Computed values

formula  space group  case  method  remark  surface formation energy [J/m2]
Hg5Pb  Pmmn  (032) surface  GGA-PBEsol  -  0.3
half-Heusler CoVSb  -  (100) face  r²SCAN  -  1.4
MgNiGe2O6  C2/c  (22-1) surface  r²SCAN  -  1.2
spinel Co2ZnO4  -  (111) face, nonmagnetic calculation  r²SCAN  -  2.3
Pt3AuB (platinum gold boride)  P-62m, no. 189  (21-30) face  r²SCAN  -  1.4
Zn2Sn2AsP3  C2  (100) surface  r²SCAN  may be polar  1.0
Sm-Ga-Sn compound Sm3Ga2Sn3  Cmcm, no. 63  (100) face  r²SCAN  -  0.9
VTe2 (vanadium telluride)  P-3m1, no. 164  (0001) face  r²SCAN+rVV10  -  0.2
Ta5Al3C  P63/mcm  (11-22) surface  r²SCAN  -  2.6
Sr-Ga compound Sr2Ga  Pnma, no. 62  (012) face  r²SCAN+rVV10  -  0.7
Sc-Ni-Zn compound Sc3Ni2Zn9  Immm, no. 71  (011) face, nonmagnetic calculation  r²SCAN  -  1.4
WOI2Br  P42/mnm, no. 136  (320) face  r²SCAN  -  0.0
Li2BaMnV2O8  P-3  (0001) surface  r²SCAN+U  may be polar  1.8
NdScSi (neodymium scandium silicide)  I4/mmm, no. 139  (001) face  r²SCAN+rVV10  -  0.9
CaBi4O9 (calcium bismuth oxide)  P2/c, no. 13  (11-1) face  r²SCAN  -  0.6
Pt3Si4 (platinum silicide)  C2/m, no. 12  (10-1) face  r²SCAN  -  1.2
Rb2PtO2 (rubidium platinum oxide)  Immm, no. 71  (011) face  r²SCAN  -  0.4
Bi2IrO6  P42/mnm  (102) surface  r²SCAN  perhaps lowered by a distortion  0.6
L21 SnTiFe2  -  (110) face  r²SCAN  -  1.6
Ca-Hg compound Ca5Hg3  I4/mcm, no. 140  (001) face  r²SCAN  -  0.5
Zr5O2N  C2/c, no. 15  (310) face  r²SCAN  -  1.9
Nb13Pd3  Amm2  (031) surface  r²SCAN  -  2.3
ordered MgSnAs1.5P0.5  C2, no. 5  (30-1) face  r²SCAN  -  0.7
ordered Mg0.75Cd0.25Se  P-43m, no. 215  (331) face  r²SCAN+rVV10  -  0.7